B2 ScCo | r2SCAN meta-GGA | Sc-3d N(EF) per eV per Sc atom: 0.23 | Co-3d N(EF) per eV per Co atom: 0.12
Ca2In3Sn4 (C2/m) | r2SCAN meta-GGA | Ca-3d N(EF) per eV per Ca atom: 0.31 | In-5s N(EF) per eV per In atom: 0.092 | In-5p N(EF) per eV per In atom: 0.22 | Sn-5s N(EF) per eV per Sn atom: 0.052 | Sn-5p N(EF) per eV per Sn atom: 0.35
B6 Rh1 Zr2 (Pbam, no. 55) | r2SCAN meta-GGA | Zr-4d N(EF) per eV per Zr atom: 0.28 | Rh-4d N(EF) per eV per Rh atom: 0.55 | B-2p N(EF) per eV per B atom: 0.11
C1 Nd1 Rh3 (Pm3̄m, no. 221) | r2SCAN meta-GGA | Nd-5d N(EF) per eV per Nd atom: 0.024 | Rh-4d N(EF) per eV per Rh atom: 0.16 | C-2p N(EF) per eV per C atom: 0.099
Co1 Mn8 (I4/mmm, no. 139) | r2SCAN meta-GGA | Mn-3d N(EF) per eV per Mn atom: 0.55 | Co-3d N(EF) per eV per Co atom: 0.24
Ca3 Ga2 Rh4 (C2/m, no. 12) | r2SCAN meta-GGA | Ca-3d N(EF) per eV per Ca atom: 0.12 | Rh-4d N(EF) per eV per Rh atom: 0.58 | Ga-4s N(EF) per eV per Ga atom: 0.042 | Ga-4p N(EF) per eV per Ga atom: 0.34
RhCuAgZn (F-43m) | r2SCAN meta-GGA | Rh-4d N(EF) per eV per Rh atom: 0.35 | Cu-3d N(EF) per eV per Cu atom: 0.11 | Ag-4d N(EF) per eV per Ag atom: 0.030 | Zn-3d N(EF) per eV per Zn atom: 0.008
Ge3 In1 La2 Pt4 (P4̄m2, no. 115) | r2SCAN meta-GGA | La-5d N(EF) per eV per La atom: 0.73 | La-4f N(EF) per eV per La atom: 0.092 | Pt-5d N(EF) per eV per Pt atom: 0.34 | In-5s N(EF) per eV per In atom: 0.043 | In-5p N(EF) per eV per In atom: 0.43 | Ge-4s N(EF) per eV per Ge atom: 0.041
Cu4Ge (Imma) | r2SCAN meta-GGA | Cu-3d N(EF) per eV per Cu atom: 0.11 | Ge-4s N(EF) per eV per Ge atom: 0.089 | Ge-4p N(EF) per eV per Ge atom: 0.50
Ca2Au3Al4Si2 (Cmmm) | r2SCAN meta-GGA | Ca-3d N(EF) per eV per Ca atom: 0.35 | Au-5d N(EF) per eV per Au atom: 0.069 | Al-3p N(EF) per eV per Al atom: 0.34 | Si-3p N(EF) per eV per Si atom: 0.31
Ag1 Ga4 La2 Pt3 (P4̄m2, no. 115) | r2SCAN meta-GGA | La-5d N(EF) per eV per La atom: 0.91 | La-4f N(EF) per eV per La atom: 0.086 | Pt-5d N(EF) per eV per Pt atom: 0.29 | Ag-4d N(EF) per eV per Ag atom: 0.089 | Ga-4s N(EF) per eV per Ga atom: 0.048 | Ga-4p N(EF) per eV per Ga atom: 0.57
Al3 La2 Pt1 (R3̄m, no. 166) | r2SCAN meta-GGA | La-5d N(EF) per eV per La atom: 0.61 | La-4f N(EF) per eV per La atom: 0.084 | Pt-5d N(EF) per eV per Pt atom: 0.26 | Al-3p N(EF) per eV per Al atom: 0.24
C4 Cu1 Zr6 (Cmcm, no. 63) | r2SCAN meta-GGA | Zr-4d N(EF) per eV per Zr atom: 0.51 | Cu-3d N(EF) per eV per Cu atom: 0.15 | C-2p N(EF) per eV per C atom: 0.099
Ca3Pd2Pt7 (R-3m) | r2SCAN meta-GGA | Ca-3d N(EF) per eV per Ca atom: 0.095 | Pd-4d N(EF) per eV per Pd atom: 0.41 | Pt-5d N(EF) per eV per Pt atom: 0.55
Mg3 Pd2 Zn9 (Immm, no. 71) | r2SCAN meta-GGA | Pd-4d N(EF) per eV per Pd atom: 0.18 | Zn-3d N(EF) per eV per Zn atom: 0.007
Ir1 Rh1 Si2 Y2 (Pmc2₁, no. 26) | r2SCAN meta-GGA | Y-4d N(EF) per eV per Y atom: 0.40 | Rh-4d N(EF) per eV per Rh atom: 0.33 | Ir-5d N(EF) per eV per Ir atom: 0.30 | Si-3p N(EF) per eV per Si atom: 0.25
As1 Bi1 Sr1 (Cmcm, no. 63) | r2SCAN+rVV10 | Sr-4d N(EF) per eV per Sr atom: 0.24 | Bi-6s N(EF) per eV per Bi atom: 0.037 | Bi-6p N(EF) per eV per Bi atom: 0.53 | As-4s N(EF) per eV per As atom: 0.030 | As-4p N(EF) per eV per As atom: 0.37
RhGa2 (Cmcm) | r2SCAN meta-GGA | Rh-4d N(EF) per eV per Rh atom: 0.45 | Ga-4s N(EF) per eV per Ga atom: 0.050 | Ga-4p N(EF) per eV per Ga atom: 0.17
Ag2 La2 Sc1 (P4/mbm, no. 127) | r2SCAN meta-GGA | La-5d N(EF) per eV per La atom: 1.46 | La-4f N(EF) per eV per La atom: 0.17 | Sc-3d N(EF) per eV per Sc atom: 1.35 | Ag-4d N(EF) per eV per Ag atom: 0.042
Zr5N6 (C2/m) | r2SCAN meta-GGA | Zr-4d N(EF) per eV per Zr atom: 0.41 | N-2p N(EF) per eV per N atom: 0.10
Ba2 Bi1 Cu1 S5 (Cmc2₁, no. 36) | r2SCAN+rVV10 | Ba-5d N(EF) per eV per Ba atom: 0.047 | Bi-6s N(EF) per eV per Bi atom: 0.091 | Bi-6p N(EF) per eV per Bi atom: 0.017 | Cu-3d N(EF) per eV per Cu atom: 0.64 | S-3p N(EF) per eV per S atom: 0.52
Fe3 Ni12 Si1 (P4/mmm, no. 123) | r2SCAN meta-GGA | Fe-3d N(EF) per eV per Fe atom: 0.22 | Ni-3d N(EF) per eV per Ni atom: 0.66 | Si-3p N(EF) per eV per Si atom: 0.21
Au3 In5 Yb2 (Cmc2₁, no. 36) | r2SCAN meta-GGA | Yb-5d N(EF) per eV per Yb atom: 0.45 | Yb-4f N(EF) per eV per Yb atom: 1.31 | Au-5d N(EF) per eV per Au atom: 0.069 | In-5s N(EF) per eV per In atom: 0.059 | In-5p N(EF) per eV per In atom: 0.37
Fe1 Ga2 Rh4 Sc1 (P4/mmm, no. 123) | r2SCAN meta-GGA | Sc-3d N(EF) per eV per Sc atom: 0.083 | Fe-3d N(EF) per eV per Fe atom: 0.40 | Rh-4d N(EF) per eV per Rh atom: 0.22 | Ga-4s N(EF) per eV per Ga atom: 0.006 | Ga-4p N(EF) per eV per Ga atom: 0.10
Au1 Ga1 V1 (P4/nmm, no. 129) | r2SCAN meta-GGA | V-3d N(EF) per eV per V atom: 1.19 | Au-5d N(EF) per eV per Au atom: 0.087 | Ga-4s N(EF) per eV per Ga atom: 0.034 | Ga-4p N(EF) per eV per Ga atom: 0.23
Nb1 Pt2 Zn1 (P4/mmm, no. 123) | r2SCAN meta-GGA | Nb-4d N(EF) per eV per Nb atom: 0.71 | Pt-5d N(EF) per eV per Pt atom: 0.20 | Zn-3d N(EF) per eV per Zn atom: 0.006
FeNiSi2 (Cm) | r2SCAN meta-GGA | Fe-3d N(EF) per eV per Fe atom: 0.25 | Ni-3d N(EF) per eV per Ni atom: 0.081 | Si-3p N(EF) per eV per Si atom: 0.060
La2 Rh1 Te1 (P2₁/m, no. 11) | r2SCAN+rVV10 | La-5d N(EF) per eV per La atom: 0.58 | La-4f N(EF) per eV per La atom: 0.059 | Rh-4d N(EF) per eV per Rh atom: 0.14 | Te-5s N(EF) per eV per Te atom: 0.008 | Te-5p N(EF) per eV per Te atom: 0.083
VCr3Al (Cm) | r2SCAN meta-GGA | V-3d N(EF) per eV per V atom: 0.88 | Cr-3d N(EF) per eV per Cr atom: 0.53 | Al-3p N(EF) per eV per Al atom: 0.26
Bi2 In3 La1 (C2/c, no. 15) | r2SCAN+rVV10 | La-5d N(EF) per eV per La atom: 0.77 | La-4f N(EF) per eV per La atom: 0.13 | In-5s N(EF) per eV per In atom: 0.096 | In-5p N(EF) per eV per In atom: 0.31 | Bi-6s N(EF) per eV per Bi atom: 0.049 | Bi-6p N(EF) per eV per Bi atom: 0.32
filled skutterudite CeFe₄As₁₂ | r2SCAN meta-GGA | Ce-5d N(EF) per eV per Ce atom: 0.006 | Ce-4f N(EF) per eV per Ce atom: 0.96 | Fe-3d N(EF) per eV per Fe atom: 0.035 | As-4s N(EF) per eV per As atom: 0.001 | As-4p N(EF) per eV per As atom: 0.007
Ge2 La6 Se1 Te3 (C2/m, no. 12) | r2SCAN+rVV10 | Se-4p N(EF) per eV per Se atom: 0.039